Crystal & Space group & Theory & Result \\
\hline
ZnCr(BO3)2 & R-3 & r2SCAN+U & O 2p electron count per atom (filled states) 5.0; VBM-referenced center of mass of the occupied O 2p partial DOS -3.58 eV \\
Ba3Pd3In8 & Immm & r2SCAN & 5d-projected local density of states at the Fermi level per eV per barium atom 0.28; 4d-projected local density of states at the Fermi level per eV per palladium atom 0.11; 5s-projected local density of states at the Fermi level per eV per indium atom 0.024; 5p-projected local density of states at the Fermi level per eV per indium atom 0.29 \\